Calculated properties

Crystal; System; Theory; Remark; Result
tetragonal α-cristobalite SiO2(101) slab covered by 2.4 OSi(CH3)3 and 2.4 OH per nm²; etch step (*O)Si(CH3)3 + H2O(g) → *OH + Si(CH3)3(OH)(g) (H2O breaking the last Si-O back bond), 1.63 nm² cell; r2SCAN+rVV10; not checked against measurements; "adsorption energy before reaction (negative if bound) -0.81 eV; reaction energy (from the separated reactants to the separated products) 0.13 eV; reaction energy (from the separated reactants to the adsorbed products, before desorption) -0.74 eV; desorption energy of the gaseous product 0.87 eV"
Si(100)-(2×1), with one F on each dimer atom; "etch step F2(g) → F (on a further Si and a further Si) + F (on the site's neighbour Si), with the surface's Si-Si parted (the first reaction of F2 near the Si-Si dimer bond of (*Si)2(*SiF)SiF; biaxially strained by -2%), 1.14 nm² cell"; rev-vdW-DF2//r2SCAN+rVV10; not checked against measurements; "adsorption energy before reaction (negative if bound) -0.09 eV; reaction energy (from the separated reactants to the product) -6.37 eV"
H-terminated Si0.5Ge0.5(100)-(2×1) with one H per dimer atom; etch step (*GeH)(*Si)2SiH + HF(g) → (*Si)2SiHF + *GeH2 (HF breaking the Si-Ge dimer bond), at the Si that starts bonded to H at 1.49, Si at 2.35, Si at 2.36 and Ge at 2.46 Å, whose 2.46 Å bond breaks, 1.22 nm² cell; RPBE//r2SCAN+rVV10; "not checked against measurements; one random arrangement of the alloy"; "adsorption energy before reaction (negative if bound) 0.03 eV; reaction energy (from the separated reactants to the product) -0.72 eV"